[r²SCAN] Fe3CoNi4 (C2/m): net magnetic moment = 1.6 μB per atom